According to vdW-DF2, AgCu₂ [I4/mmm] (remark: doubtful: it includes the strain energy of another functional's geometry) has an E − E(P63/mmc) of -85.46 meV atom⁻¹.